According to r²SCAN, Al₄CdY (space group F4̄3m) has a crystallographic density D_x of 4.337 g cm⁻³, a mean nearest-neighbour (NN) spacing of 2.912 Å, a length of lattice vector a of 7.795 Å and an avg. NN distance at the Cd site (16 neighbors) of 3.268 Å.

According to HSE, PdSb₂U (space group P4/nmm) ((001) in-plane biaxial strain of +3%, no out-of-plane cell relaxation) has a calculated energy gap of 0.0 eV.

According to HSE, CdGaOY₂ (space group P4/mmm) has a calculated energy gap of 0.0 eV.

At the HSE level, Ag₂CoW (space group Cmcm) shows a density of states within about 0.2 eV of the Fermi energy of 0.477 states/eV per atom.

At the r²SCAN level, D023 MnPd₃ ((100) in-plane biaxial strain of +2%, no out-of-plane cell relaxation) shows a mean nearest-neighbour (NN) spacing of 2.786 Å, a shortest Mn–neighbor distance in the first coordination shell of 2.775 Å and a maximum distance from Mn to its first-shell neighbors of 2.841 Å.

At the r²SCAN level, monoclinic Ga₂S₃ (space group Cc) ((001)-plane biaxial strain: +3.6%) (remark: doubtful: two programs disagree under PBEsol) shows a directional harmonic mean hole mass ⟨1/m_h*⟩⁻¹ of 1.356 m_0 and a strain energy per atom of 10.45 meV per atom.

According to HSE, SrSnZr2O6 (space group R3) (at 4 GPa) has a calculated E_g^dir of 4.037 eV.

As measured, unstrained BiNbO4 (phase not stated) has a band gap of 3.5 eV. At the HSE level, BiNbO₄ (space group C2/c) ((010)-plane biaxial strain: -0.75%) shows a calculated energy gap of 3.7 eV.

At the GGA-PBEsol level, UCu2Ge2 (space group I4/mmm) shows a ΔH_f of -0.2 eV atom⁻¹.

According to r²SCAN, RuTi₃ (space group Fm3̄m) (under 2.5 GPa) has a density of states within about 0.2 eV of the Fermi energy of 0.697 states/eV per atom, a ⟨v_F⟩ of 4.200 10⁵ m/s, a spin polarisation in the vicinity of the Fermi level of 1.60 % and a maximum spin magnetic moment on a single atom of 1.232 μB.

At the SOGGA level, Ag₂LiSbSe₄ (space group I4̄) shows a ΔH_f of -0.2 eV atom⁻¹.

At the GGA-PBEsol level, MoPd8 (space group I4/mmm) (-0.75% biaxial strain in the (001) plane) shows a calculated energy gap of 0.0 eV.

In experiments on unstrained BeTe (F-43m), the smallest direct gap is 4.1 eV (298 K). According to HSE, B3 BeTe ((111) in-plane biaxial strain of +1.6%, no out-of-plane cell relaxation) has a calculated E_g^dir of 4.351 eV, a directional harmonic mean hole mass ⟨1/m_h*⟩⁻¹ of 0.290 m_0, a strain energy per atom of 5.375 meV per atom and an avg. in-plane stress (+ = tension) of 2.335 GPa.

According to MGGAC, CoMoRu (space group Amm2) ((001) in-plane biaxial strain of +1%, no out-of-plane cell relaxation) has a density of states within about 0.2 eV of the Fermi energy of 0.942 states/eV per atom.

At the PET-OMat-S (machine-learned potential) level, CsI₆RbSn (space group P4/nmm) shows a ΔH_f of -1.0 eV atom⁻¹.

According to r²SCAN, Ba2AuN (space group R-3m) has a volume of 28 A^3/atom.

At the PET-OMat-S+D3(BJ) (machine-learned potential) level, AlInN₈Sc₆ (space group C2/m) shows a ΔH_f of -1.7 eV atom⁻¹.

At the r²SCAN level, CNNbTa (space group R3̄m) shows a volume of 11 A^3/atom.

According to r²SCAN, MgS₂Zn (space group Pmc2₁) (under uniaxial strain of -2.4% in the [010] direction) has a volume of 21 A^3/atom.

At the HSE12 level, Re₇V (space group P4/mmm) shows a calculated energy gap of 0.0 eV.

At the PBEsol+D3(BJ) level, BrGeH₃ (space group Cmc2₁) shows a directional harmonic mean hole mass ⟨1/m_h*⟩⁻¹ of 0.856 m_0.

According to PBEsol+DMFT, CrF₅Mg (space group C2/c) has a largest screened d-shell local moment in the paramagnetic phase of 2.939 μB and a largest instantaneous d-shell moment m_inst of 3.018 μB.

At the PET-OMat-S (machine-learned potential) level, InRu₄Sc₅ (space group P4/mmm) shows a minimum optical phonon frequency ω_min at the Γ point (imaginary modes negative) of 47.19 cm-1.

According to r²SCAN+rVV10, AsBiZr₂ (space group R3̄m) has a volume of 23 A^3/atom.

At the PBEsol+U level, CrLiS₂ (space group C2/m) (under 6 GPa) shows a total magnetic moment per atom of 0.0 μB per atom.

At the AM05 level, SnTe₄Y₄ (space group C2/m) ((100)-plane biaxial strain: +1.5%) shows a density of states within about 0.2 eV of the Fermi energy of 0.110 states/eV per atom.

At the AM05 level, Ga₄HfSc (space group F4̄3m) shows a calculated energy gap of 0.0 eV.

At the SevenNet-l3i5 (machine-learned potential) level, Hf2Re3Fe (space group R-3m) shows a Hill-averaged shear modulus G_H of 16.27 GPa, a VRH-averaged elastic modulus E of 47.66 GPa, an elastic constant C11 of 296.6 GPa, an elastic constant C12 of 249.8 GPa, an elastic constant C13 of 179.7 GPa and an elastic constant C33 of 243.7 GPa.

According to DFT-LDA, HgMg₂Se₄Sn (space group Pmm2) has a calculated energy gap of 0.0 eV.

At the DFT-LDA level, CuGa₂Te₄ (space group P4̄2m) shows a density of states within about 0.2 eV of the Fermi energy of 0.498 states/eV per atom.

According to vdW-DF-cx, MgNZr₃ (space group Pm3̄m) has a volume of 18 A^3/atom.

According to BEEF-vdW, AgCr₂Se₄ (space group Fd3̄m) (parallel spins) has a maximum spin magnetic moment on a single atom of 2.972 μB.